DFT results

| Compound | Symmetry | Case | Method | Remark | Formation energy [eV] |
|---|---|---|---|---|---|
| TiCo3Al2 | Cmmm | neutral Al vacancy (site 2 of 3), 36-atom cell, from the pure elements | r2SCAN | doubtful: it includes the strain energy of another functional's geometry | 3.60 |
| trigonal HfPt₄Se₁₀ | P-3m1 | neutral Se-site vacancy (site 1 of 5), 45-atom supercell, elemental reference states | rev-vdW-DF2 | doubtful: it includes the strain energy of another functional's geometry | 1.93 |
| tetragonal La₂Cu₃ZnAl₄ | P-4m2 | neutral Al-site vacancy (site 3 of 3), 30-atom supercell, elemental reference states | PET-MAD-S 1.6 (machine-learned potential) | - | 1.55 |
| WRhPt14 | P4/mmm | neutral W-on-Pt antisite (site 4 of 5), 32-atom cell, from the pure elements | HSE06 | doubtful: it includes the strain energy of another functional's geometry | -1.58 |
| rhombohedral Pd₇Ag₆ | R-3m | neutral Ag-site vacancy (16-fold site), Pd-rich limit, 52-atom supercell | TM | doubtful: it includes the strain energy of another functional's geometry | 2.18 |
| orthorhombic Pt₃NiCuAl₇ | Amm2 | neutral Al-site vacancy (site 3 of 5), 24-atom supercell, elemental reference states | r2SCAN | - | 3.31 |
| monoclinic CaNi₄Al₈ | C2/m | neutral H interstitial, 26-atom supercell, elemental reference states | r2SCAN+rVV10 | - | 0.17 |
| La2Zn4GaAl3 | P-4m2 | neutral Zn-on-La antisite, 30-atom cell, from the pure elements | r2SCAN | - | 4.25 |
| triclinic Y₄AlCl₅ | P-1 | neutral Cl-site vacancy (site 3 of 3), 30-atom supercell, elemental reference states | PBEsol | - | 4.28 |
| triclinic MoCuAl₁₀ | P-1 | neutral Al-site vacancy (next to 10 Al, 1 Cu and 1 Mo), 36-atom supercell, elemental reference states | r2SCAN+SOC | doubtful: it includes the strain energy of another functional's geometry | 0.43 |
| rhombohedral Ta₂PtAl₃ | R-3m | neutral N interstitial, 24-atom supercell, elemental reference states | HSE06 | doubtful: it includes the strain energy of another functional's geometry | 0.64 |
| trigonal HfNb₂V₃N₆ | P3m1 | neutral Hf on the Nb site (site 2 of 2), 48-atom supercell, elemental reference states | r2SCAN+SOC | - | -0.63 |